Simulation summary

Crystal; Symmetry; observed; Functional; Remark; Result
NaMnPd2O6; C2/m; -; r²SCAN+U; the magnetic order is undecided; "largest atomic moment 3.38 μB; magnetisation 0.35 T; lead of parallel spins over the best other order 0.0 meV per magnetic atom"
YCo3B2; P6/mmm; -; r2SCAN; -; "largest atomic moment 0.62 μB; magnetisation 0.00 T; size of the spin polarisation at Fermi level 0.0 %; lead of parallel spins over the best other order -16.2 meV per magnetic atom"
rhombohedral MnLi₂TeO₆; R3, rhombohedral; -; PBE; -; "largest atomic moment 2.37 μB; magnetisation 0.36 T; lead of parallel spins over the best other order 0.0 meV per magnetic atom"
tetragonal spinel Mn₂CuO₄; -; -; r²SCAN+U; -; "largest atomic moment 3.33 μB; magnetisation 1.10 T; size of the spin polarisation at Fermi level 100 %; lead of parallel spins over the best other order 63 meV per magnetic atom"
cubic PdFe; Fd3̄m, cubic; "PdFe (CuAuI type, P4/mmm): ordered moment 2.85 μB (for Fe); PdFe (P4/mmm): saturation magnetisation 1.382 T"; r2SCAN; -; "largest atomic moment 3.20 μB; magnetisation 1.43 T; size of the spin polarisation at Fermi level 63 %; lead of parallel spins over the best other order 88 meV per magnetic atom"
MgNi2(BO3)2; Pnnm; -; r²SCAN+U; -; "largest atomic moment 1.72 μB; magnetisation 0.00 T; lead of parallel spins over the best other order -8 meV per magnetic atom"
cubic MnY₂Te₄; Fd3̄m, cubic; -; PBE; -; "largest atomic moment 4.24 μB; magnetisation 0.00 T; lead of parallel spins over the best other order -10 meV per magnetic atom"
orthorhombic CuBaF₄; Cmc2₁, orthorhombic; -; r2SCAN; -; "largest atomic moment 0.74 μB; magnetisation 0.00 T; lead of parallel spins over the best other order -32 meV per magnetic atom"
tetragonal V₂RbHSe₂; P4/mmm, tetragonal; -; HSE06; -; "largest atomic moment 1.91 μB; magnetisation 0.00 T; lead of parallel spins over the best other order -375 meV per magnetic atom"
monoclinic Fe₃O₂Br₅; Cm, monoclinic; -; r²SCAN+U+rVV10; -; "largest atomic moment 3.50 μB; magnetisation 0.00 T; lead of parallel spins over the best other order -271 meV per magnetic atom"
hexagonal Ce₂O₃; -; -; r²SCAN+U; -; "largest atomic moment 0.92 μB; magnetisation 0.00 T; lead of parallel spins over the best other order -2 meV per magnetic atom"
rhombohedral Mn₆P₂Se₃; R3̄m, rhombohedral; -; r²SCAN+rVV10; -; "largest atomic moment 4.34 μB; magnetisation 0.00 T; lead of parallel spins over the best other order -233 meV per magnetic atom"
LiFe5O8; F-43m; LiFe5O8 (P4332): saturation magnetisation 0.39 T (saturation); r2SCAN; -; "largest atomic moment 3.86 μB; magnetisation 1.20 T; lead of parallel spins over the best other order -191 meV per magnetic atom"
α-AgF2; Pbca; ordered moment 0.66 μB (orthorhombic, for Ag, 4.2 K); rev-vdW-DF2; -; "largest atomic moment 0.32 μB; magnetisation 0.00 T; lead of parallel spins over the best other order -13 meV per magnetic atom"
monoclinic Ba₂VO₉As₂; P2₁, monoclinic; -; r²SCAN+U; the magnetic order is undecided; "largest atomic moment 0.73 μB; magnetisation 0.06 T; lead of parallel spins over the best other order 0.0 meV per magnetic atom"
monoclinic MoFeLaO₆; P2₁/m, monoclinic; -; r²SCAN+U; -; "largest atomic moment 3.98 μB; magnetisation 0.00 T; lead of parallel spins over the best other order -11 meV per magnetic atom"
KCuMn3Se4; Cmme; -; r2SCAN; -; "largest atomic moment 4.07 μB; magnetisation 0.00 T; lead of parallel spins over the best other order -350 meV per magnetic atom"
monoclinic Rb₃NiO₆; C2/c, monoclinic; -; r²SCAN+U; -; "largest atomic moment 0.81 μB; magnetisation 0.00 T; lead of parallel spins over the best other order -7 meV per magnetic atom"
wakefieldite (VCeO₄); -; -; PBE; -; "largest atomic moment 0.74 μB; magnetisation 0.13 T; size of the spin polarisation at Fermi level 100 %; lead of parallel spins over the best other order 20 meV per magnetic atom"
tetragonal Sn₂Mn₃Mg; P4mm, tetragonal; -; r2SCAN; -; "largest atomic moment 4.24 μB; magnetisation 0.00 T; size of the spin polarisation at Fermi level 0.0 %; lead of parallel spins over the best other order -31 meV per magnetic atom"
CsMo3O8; P-3m1; -; HSE06; -; "largest atomic moment 1.53 μB; magnetisation 0.00 T; lead of parallel spins over the best other order -33 meV per magnetic atom"
cubic Bi₄Pt₃Pa₃; I4̄3d, cubic; -; r2SCAN; the magnetic order is undecided; "largest atomic moment 0.93 μB; magnetisation 0.00 T; lead of parallel spins over the best other order -1 meV per magnetic atom"
tetragonal VRbO₂; I4̄2d, tetragonal; -; PBE; -; "largest atomic moment 1.41 μB; magnetisation 0.33 T; size of the spin polarisation at Fermi level 100 %; lead of parallel spins over the best other order 40 meV per magnetic atom"
rhombohedral CoNiF₆; R3̄, rhombohedral; -; HSE06; -; "largest atomic moment 1.75 μB; magnetisation 0.38 T; lead of parallel spins over the best other order 16 meV per magnetic atom"
cubic BeNi₂Mn; Fm3̄m, cubic; -; r2SCAN; -; "largest atomic moment 3.42 μB; magnetisation 1.35 T; size of the spin polarisation at Fermi level 19 %; lead of parallel spins over the best other order 50 meV per magnetic atom"
orthorhombic GdO₄N; Aem2, orthorhombic; -; r²SCAN+rVV10; -; "largest atomic moment 6.84 μB; magnetisation 0.00 T; lead of parallel spins over the best other order -4 meV per magnetic atom"
hexagonal Co₆ScSiP₃; P6̄m2, hexagonal; -; r2SCAN; -; "largest atomic moment 0.75 μB; magnetisation 0.00 T; size of the spin polarisation at Fermi level 0.0 %; lead of parallel spins over the best other order -2 meV per magnetic atom"
cubic EuCl₂; Fm3̄m, cubic; -; r2SCAN; -; "largest atomic moment 6.91 μB; magnetisation 0.97 T; lead of parallel spins over the best other order 2 meV per magnetic atom"
orthorhombic CrS; Cmcm, orthorhombic; CrS (monoclinic, C2/c): ordered moment 3.4 μB (for Cr, neutron diffraction); r²SCAN+rVV10; the magnetic order is undecided; "largest atomic moment 3.21 μB; magnetisation 0.00 T; size of the spin polarisation at Fermi level 0.0 %"
hexagonal ZnMnNb; P6̄2m, hexagonal; -; r2SCAN; -; "largest atomic moment 3.34 μB; magnetisation 0.53 T; size of the spin polarisation at Fermi level 36 %; lead of parallel spins over the best other order 69.2 meV per magnetic atom"
orthorhombic OsInO₄; P2₁2₁2, orthorhombic; -; r2SCAN; -; "largest atomic moment 1.14 μB; magnetisation 0.00 T; lead of parallel spins over the best other order -203.4 meV per magnetic atom"
orthorhombic Pt₂Ti; Cmmm, orthorhombic; -; PBE; -; "largest atomic moment 0.38 μB; magnetisation 0.12 T; size of the spin polarisation at Fermi level 41 %; lead of parallel spins over the best other order 2 meV per magnetic atom"